Calculated properties

LAK on r2SCAN geometries run on amorphous In-Ga mixed oxide with a molar In-to-Ga ratio of 1:5, O atom (bonded to 3 Ga at 1.81 to 2.11 Å), defect-free, melt-quenched sample 6 (remark: such values missed their lab check; a learned potential made the glass) finished: ¹⁷O NMR quadrupolar coupling parameter C_Q = 4.21 MHz
r2SCAN meta-GGA run on TiB2 (P6/mmm), C in an interstitial position (C_{i}), lowest-energy site, C coordinated by 2 B, host B pushed off lattice sites finished: C Bader charge = -2.42 e, Bader atomic volume of carbon = 10.2 Å^3
GGA-PBEsol run on diffusion of the pair of substitutional Si and a vacancy on Al sites along the coincidence interface of Al3Sc(111) with Ti-terminated TiN(111), 1:4 lattice match, 0° rotation, strains of -3.4% and -3.4% in TiN (remark: the same calculation in r2SCAN missed its lab check; an idealized interface) finished: migration barrier along [10-1] = 1.46 eV, migration barrier along [-12-1] = 1.46 eV, excess migration barrier over bulk for the easiest direction = 0.40 eV, migration barrier in the easiest direction minus the bulk's, plus the segregation energy = 0.16 eV
r2SCAN meta-GGA run on ZrAl3 (I4/mmm), (001) surface, D023 structure, 17.2 Å slab, relaxed in the 1×1 cell, cut between atomic planes 2.14 Å apart, with 1 Al per cell outermost on one side and 2 Al per cell on the other (remark: r2SCAN probably overstates the clean faces' magnetism) finished: electron work function (on the side cut with 1 Al per cell outermost) = 4.1 eV, electron work function (on the side cut with 2 Al per cell outermost) = 4.2 eV
HSE06 on r2SCAN geometries run on amorphous In-Ga-Zn-O (In:Ga:Zn = 3:2:1), O atom (bonded to 2 In and 1 Ga; 2.43 Å from the defect) at an O vacancy holding two H (charge 0; as two H on metals; the missing O was bonded to 2 In and 2 Ga; nearest metals Ga at 1.6 Å, Ga at 1.9 Å, In at 2.9 Å, In at 3.4 Å and In at 3.5 Å) (remark: such values missed their lab check; a learned potential made the glass; includes a lasting rearrangement of the glass) finished: ¹⁷O NMR quadrupolar coupling parameter C_Q = 6.07 MHz
r2SCAN meta-GGA run on amorphous In-Ga-Zn-O (In:Ga:Zn = 2:1:1), O atom (bonded to 3 In and 1 Zn; 2.33 Å from the defect) at an O vacancy (charge +2; the missing O was bonded to 3 In and 1 Ga; nearest metals In at 2.2 Å, In at 2.3 Å, Ga at 2.4 Å, In at 2.5 Å and In at 3.3 Å) (remark: not checked against measurements; a learned potential made the glass; without the cell's charged background, about 0.2 eV higher per unit of positive charge; with the core hole its sign may differ) finished: initial-state contribution to the O 1s binding energy shift from the average over O atoms in the defect-free film = 0.59 eV, defect-induced initial-state shift in the O 1s binding energy of the same atom = 0.35 eV
dielectric-dependent range-separated hybrid r2SCAN run on Al_ads on the S surface of free-standing monolayer 2H-MoSSe (Janus) (remark: depends on the cell's size; a charge is only barely stable; such values missed their lab check) finished: (0/-) acceptor level above the valence band = 2.53 eV, (0/-) acceptor level below the conduction band = 0.06 eV, Fermi-level position of the 0/-1 charge-state transition, with the vacuum level as zero = -3.80 eV
r2SCAN+rVV10 run on freestanding Hf0.5Zr0.5O2 membrane with (100) faces and 6 cation layers, derived from the polar oIII polymorph (Pca2_1), polar axis ∥ c, Hf–Zr alternating planes, 1×2 cell, bare, 2 Sm on Hf and 1 V_O per 51 Å² cell, dopants at the outermost cation layer of the lower-vacuum-level face (as found before doping) (remark: not checked against measurements; the doped film is only metastable; the k-mesh can miss a band edge; 4f levels left out) finished: E_vac − E_VBM at the face with the higher vacuum level before doping = 7.59 eV, ionization energy of the face with the lower pre-doping vacuum level = 6.04 eV, electron affinity of the surface that had the higher vacuum level before doping = 3.63 eV, electron affinity at the face with the lower pre-doping vacuum level = 2.09 eV, calculated energy gap (counting any surface states) = 4.0 eV